DFT results

r2SCAN predicts that an O vacancy with added S near the interface of amorphous Al2O3 on amorphous InGaZnO4 (0.6 Å into the amorphous Al2O3 from interface 1) (remark: one site in one model; a metastable level in HSE06; includes a wider rearrangement of the stack; the same calculation in HSE06 missed its lab check) has a transition level above valence band of amorphous InGaZnO4 (+1/0) of 0.76 eV.

PBE0-D3(BJ)//ωB97X-D3(BJ) gives gaseous CH2NH2 (name: aminomethyl radical) (remark: not checked against measurements) a vertical ionization energy of 7.17 eV.

r2SCAN + Landauer transport gives the Σ11 (441)/(-2-25)[1-10] asymmetric tilt grain boundary in CsCl-type NiAl (remark: this method missed its lab check on pure metals' clean boundaries) a specific resistance of 0.738 fΩ m², a mean electron reflection probability (incident from the (441) grain) of 43.6 %, a mean electron reflection probability (incident from the (-2-25) grain) of 43.1 % and a Landauer conductance per area of 0.5868 ×10¹⁵ S/m².

r2SCAN+rVV10 gives an unsupported (100) nanosheet comprising 6 cationic layers of antipolar Pbca-ZrO2 (planes indexed using lattice constants 10.1, 5.3, 5.1 Å, after adsorption of 1 HF on each face of the 27 Å² cell) (remark: not checked against measurements; sensitive to the arrangement of H; the k-mesh can miss a band edge) an electron affinity (from the bulk band edge, mean of both faces) of 3.96 eV.

r2SCAN gives polar orthorhombic (Pca21) Hf0.5Zr0.5O2 with La on 3.12% of the cation sites, Gd on 3.12% of the cation sites and compensating vacancies on 1.56% of the O sites (stress-free, one quasi-random Hf15Zr15LaGdO63 cell, single domain, axis 1 the long one and 3 along the polarization as counted from fluorite) (remark: not checked against measurements) a piezoelectric constant d33 of -2.1 pm/V, a piezoelectric constant d31 of -3.0 pm/V, a piezoelectric constant d32 of -3.0 pm/V, a piezoelectric constant d15 of -3.4 pm/V, a piezoelectric constant d24 of 7.4 pm/V and a piezoelectric constant d33,f of a clamped film (along c) of -3.95 pm/V.

ωB97M-V//ωB97X-D3(BJ) predicts that gaseous Pd(NH2) (name: amidopalladium) (remark: not checked against measurements) has an adiabatic ionization energy of 7.75 eV.

scalar-relativistic r2SCAN gives a neutral F atom interacting with a neutral Ga atom in vacuum (lowest-energy electronic solution found) a highest occupied orbital energy (0.15 Å apart) of -2.21 eV, a highest occupied orbital energy (0.2 Å apart) of -2.65 eV, a highest occupied orbital energy (0.25 Å apart) of -2.89 eV, a highest occupied orbital energy (0.3 Å apart) of -4.11 eV, a highest occupied orbital energy (0.35 Å apart) of -4.04 eV and a highest occupied orbital energy (0.4 Å apart) of -3.72 eV.

r2SCAN predicts that the N-decorated (0001) Σ7 twist GB in HCP Ru (interstitial site, solute coverage 2.26 atoms/nm²) (remark: the solute changed the boundary's structure) has a shortest N-Ru distance of 2.05 Å, a Bader charge of the N solute of -1.10 e and an expansion normal to the boundary, relative to the clean one of 0.11 Å.

r2SCAN gives O at the Σ5 symmetric tilt grain boundary with [001] tilt axis and (210) GB plane in bcc Mo (ground-state interstitial site, Γ = 1/0.89 atoms/nm²) (remark: this method missed its lab check) a segregation energy from an interstitial site in bulk Mo (negative if bound) of -2.64 eV.

PBE0-D3(BJ) predicts that the gas-phase reaction AlMe2(acac) → AlMe(acac) + Me (acac: acetylacetonato) has a Al-C distance to the leaving ligand in the reactant of 1.955 Å, a total Wiberg-Mayer bond order to the leaving ligand of 0.78, a relaxed force constant of the bond that breaks of 228 N/m, a Bader charge on the leaving ligand in the reactant of -0.77 e and an electronic dissociation energy to unrelaxed fragments of 407 kJ/mol.

PBEsol ΔSCF on HSE06 geometries gives an Al atom (bonded to 1 H at 1.71 Å and 5 O at 1.82 to 1.92 Å; bonded to the added H; 0.1 Å into the amorphous Al2O3 from the interface) at interstitial H (charge -1; 0.3 Å into the amorphous ZrO2 from the interface) in a stack of a-ZrO2-coated a-Al2O3 (remark: atoms' shifts narrowly missed their lab check; one small model of the interface; the frozen core made Al's shifts 12% off in test molecules) a core-level Al 2p binding-energy shift (relative to the same atom without the defect) of -0.59 eV, an initial-state part of the Al 2p shift (relative to the same atom without the defect) of -0.46 eV and a final-state (screening) part of the Al 2p shift (relative to the same atom without the defect) of -0.13 eV.

PBE0-D3(BJ)/SMD//B3LYP-D4 predicts that rupture of the Si–Ge linkage of SiH2(GeH3)-GeH3 (a molecular model of SiGe) on attack by HF together with CH3COOH in water (with 3 extra water molecules treated explicitly, 1 mol L⁻¹ preassembled etchant, via an associative pathway) (remark: this method missed its lab check) has a Gibbs energy of the reactant complex relative to the separated reactants (25 °C) of 34.5 kJ/mol, a Gibbs energy of the first transition state relative to the separated reactants (Si-F forms and 2 H transfers, 25 °C) of 75.5 kJ/mol, a Gibbs energy of the first intermediate relative to the separated reactants (adduct, 25 °C) of 75.4 kJ/mol, a Gibbs energy of the second intermediate relative to the separated reactants (with the bond broken and a new group on the center, 25 °C) of 98.9 kJ/mol and a Gibbs energy of the product complex relative to the separated reactants (25 °C) of -16.1 kJ/mol.

DD-PBE0 predicts that low-density amorphous InGaZnO4 (4.75 g/cm³) with one O atom replaced by F (on the site of the oxygen atom that had bonds of 1.83, 2.00 and 2.06 Å to Ga, Zn and In, E_F at the bottom of the conduction band, with respect to ½F2 and ½O2) (remark: a learned potential made the glass; not checked against measurements; one site in one model) has a formation energy (charge +1) of 0.38 eV.

r2SCAN gives Cr replacing Cu at the peak of the γ-surface path for a 1/6[11-2] displacement on (111) in Cu (Fm-3m, cubic) a Bader charge of Cr (on the site nearest the fault plane) of 0.74 e, a distance from Cr to its nearest atom (on the site nearest the fault plane) of 2.516 Å, a Bader charge of Cr (far from the fault) of 0.75 e, a distance from Cr to its nearest atom (far from the fault) of 2.56 Å and a relaxation volume (far from the fault) of 3.9 Å³.

binary-encounter-Bethe (BEB) theory on Hartree-Fock orbitals with an ωB97M-V threshold predicts that gaseous Ta(NtBu)Br2 (name: dibromo(tert-butylimido)tantalum) (remark: not checked against measurements; Hartree-Fock's electronic state may differ from DFT's) has a total electron-impact ionization cross section at 70 eV of 24.1 Å², a total electron-impact ionization cross section at 100 eV of 23.2 Å², a total electron-impact ionization cross section at 200 eV of 18.1 Å², a total electron-impact ionization cross section at 500 eV of 10.5 Å² and a total electron-impact ionization cross section at 1000 eV of 6.32 Å².

r2SCAN+rVV10 gives ClF3 on the bare Ta-terminated θ-TaN(0001) surface (coverage 1.12 per nm², reacted: split into Cl (on Ta) and 3 × F (on Ta), 3 Cl-F bonds opened) (remark: the surface is metastable, as it has a lower form) a shortest bond from adsorbate Cl to surface Ta of 2.50 Å and a shortest bond from adsorbate F to surface Ta of 2.17 Å.